Computed values

We ran ωB97X-D3(BJ) on gaseous WCl3(NH2) (name: amidotrichlorotungsten) and found that its vibrational zero-point energy is 0.796 eV, its smallest harmonic wavenumber is 48 1/cm and its maximum harmonic vibrational wavenumber is 3649 1/cm.
When gaseous Hf(GeH3)Cl3 (name: trichloro(germyl)hafnium) is calculated with ωB97X-D3(BJ), the vibrational zero-point energy is 0.721 eV, the smallest harmonic wavenumber is 60 1/cm and the maximum harmonic vibrational wavenumber is 2154 1/cm.
When gaseous SiCpCl2 (name: dichloro(cyclopentadienyl)silicon) is calculated with ωB97X-D3(BJ), the vibrational zero-point energy is 2.393 eV.
When gaseous Ru(Me-amd)2⁻ (doublet, anion of: bis(N,N'-dimethylacetamidinato)ruthenium) is calculated with ωB97X-D3(BJ) (remark: more diffuse functions might bind the anion more), the vibrational zero-point energy is 7.070 eV.
When gaseous SrH (name: strontium monohydride) is calculated with ωB97X-D3(BJ), the vibrational zero-point energy is 0.075 eV and the harmonic frequency is 1207 1/cm.
When gaseous IrCl2⁻ (triplet, anion of: iridium dichloride) is calculated with ωB97X-D3(BJ), the vibrational zero-point energy is 0.053 eV.
We ran ωB97X-D3(BJ) on gaseous Mg(EtCp)⁻ (singlet, anion of: (ethylcyclopentadienyl)magnesium) and found that its vibrational zero-point energy is 3.778 eV.
We ran ωB97X-D3(BJ) on gaseous WS⁺ (quartet, cation of: tungsten monosulfide) and found that its vibrational zero-point energy is 0.039 eV and its harmonic frequency is 624 1/cm.
When gaseous ZnI⁺ (singlet, cation of: zinc monoiodide) is calculated with ωB97X-D3(BJ), the vibrational zero-point energy is 0.018 eV and the harmonic frequency is 291 1/cm.
When gaseous ZnHMe (name: hydrido(methyl)zinc) is calculated with ωB97X-D3(BJ), the vibrational zero-point energy is 1.131 eV, the smallest harmonic wavenumber is 435 1/cm and the maximum harmonic vibrational wavenumber is 3130 1/cm.
When gaseous YBr2(NH2)⁻ (doublet, anion of: amidodibromoyttrium) is calculated with ωB97X-D3(BJ), the vibrational zero-point energy is 0.669 eV, the smallest harmonic wavenumber is 45 1/cm and the maximum harmonic vibrational wavenumber is 3632 1/cm.
We ran ωB97X-D3(BJ) on gaseous GeCpCl3⁺ (doublet, cation of: trichloro(cyclopentadienyl)germane) and found that its vibrational zero-point energy is 2.401 eV.